Computed values

- gaseous CrO2(SiHCl2)Cl: ωB97X-D3(BJ) (remark: a species has a lower, rearranged form) permanent dipole moment 1.01 D
- gaseous Ir(CH2CHCH2)(C2H5)I(CO)2: ωB97X-D3(BJ) permanent dipole moment 5.21 D